Calculated properties

DFT (LDA) gives RbYS$_2$ in No. 166 (+3.6% shear strain between [11-20] and [0001]) an energy relative to the unstrained cell of 3.403 meV/atom and a shear stress of 1.188 GPa.